DFT results

gas-phase ligand exchange InCp + AlCl3 → InCl + AlCpCl2
functional: ωB97X-D3(BJ)
entropy change of the reaction at 298 K and 1 bar: 13.6 J/(mol K)
ΔZPE_rxn: 2.4 kJ/mol

vapor-phase conversion of AlCl3 and SiH2I2 into AlCl2I and SiH2ClI by exchange of ligands
functional: ωB97X-D3(BJ)
entropy change of the reaction at 298 K and 1 bar: 15.4 J/(mol K)
ΔZPE_rxn: 0.6 kJ/mol

gas-phase reaction CH3CH2OH + Si(O)(OSiH3)2 → Si(OH)(OSiH3)2(OCH2CH3), second reactant: a molecular model of a silanone, which is an Si=O; surface modeled: silica
functional: ωB97X-D3(BJ)
entropy change of the reaction at 298 K and 1 bar: -160.4 J/(mol K)
ΔZPE_rxn: 6.1 kJ/mol

gas-phase reaction Hf(CH3)2Cp2 + Si(O)(OSiH3)3 → Hf(CH2)(CH3)Cp2 + Si(OH)(OSiH3)3, second reactant: a molecular model of a non-bridging oxygen, which is an Si-O radical; surface modeled: silica
functional: ωB97X-D3(BJ)
entropy change of the reaction at 298 K and 1 bar: -0.3 J/(mol K)
ΔZPE_rxn: -1.9 kJ/mol